First-principles data

When an O atom (bonded to 2 In and 1 Ga; 3.19 Å from the defect) at an O vacancy (charge 0; the missing O was bonded to 3 In and 1 Ga; nearest metals In at 1.6 Å, In at 2.2 Å, In at 2.5 Å, Ga at 2.6 Å and Zn at 3.4 Å) in amorphous InGaZnO4 of low density (4.75 g/cm³) is calculated with DFT (r2SCAN) (remark: not checked against measurements; a learned potential made the glass; with the core hole its sign may differ), the O 1s binding energy shift without final-state effects, relative to the O average in the defect-free film is -0.58 eV and the defect-induced initial-state shift in the O 1s binding energy of the same atom is -0.22 eV.